First-principles data

compound & space group & case & functional & result \\
\hline
Sr$_3$LaTa$_2$Fe$_2$O$_{12}$ & P1, #1 & treated as non-magnetic & HSE06 hybrid DFT & density of states within about 0.4 eV of the Fermi energy 0.249 states/eV per atom \\
WCoGe & Pnma & - & MS2 & density of states within about 0.4 eV of the Fermi energy 0.662 states/eV per atom \\
CrIr & P4/mmm, #123 & - & SCAN & density of states within about 0.4 eV of the Fermi energy 0.732 states/eV per atom; maximum atom-resolved spin moment 1.896 μB \\
In$_5$AlN$_4$As$_2$ & P3m1, #156 & at the lattice parameters of In$_5$AlN$_4$P$_2$ & DFT (PBEsol) & density of states within about 0.4 eV of the Fermi energy 0.154 states/eV per atom \\
Nb4CoPt3Si4 & Pm & - & r2SCAN meta-GGA & density of states within about 0.4 eV of the Fermi energy 0.526 states/eV per atom \\
CaCdCu$_4$O$_6$ & Pmm2, #25 & (001) plane strained biaxially by +1% & revTPSS & density of states within about 0.4 eV of the Fermi energy 0.296 states/eV per atom \\
NbGeC$_2$ & P3m1, #156 & (0001) plane strained biaxially by -2% & DFT (PBEsol) & density of states within about 0.4 eV of the Fermi energy 0.347 states/eV per atom; strain energy 12.72 meV atom⁻¹; mean in-plane stress σ$_∥$ (positive = tensile) -7.880 GPa \\
Ta$_2$Nb$_2$SiP$_7$ & P1, #1 & - & SCAN & density of states within about 0.4 eV of the Fermi energy 0.308 states/eV per atom \\